First-principles data

r²SCAN predicts that tetragonal PtAgIrAu3 in P4mm (remark: doubtful: it includes the strain energy of another functional's geometry) has a mixing enthalpy with respect to P4mm PtAg2Au3 and P4mm PtIr2Au3 of 74.39 meV atom⁻¹.